1. Zn4Au4Pd3 (Immm): r²SCAN mean Bader charge (Pd) -0.31 e, mean Bader charge (Au) -0.35 e, mean Bader charge (Zn) 0.58 e